Rh2InAl (Fm-3m, No. 225), (110) face by RPBE (remark: on (110), C nearest to Rh, O to Al, at a higher saddle than the lowest, with the bond at 1.22 Å) → transition-state energy for splitting CO2 in RPBE 0.61 eV
CoIrB4 (Pmm2, No. 25), (110) face by RPBE (remark: on (110), nearest to B, at a higher saddle than the lowest, with the bond at 1.22 Å) → transition-state energy for splitting CO2 in RPBE 0.73 eV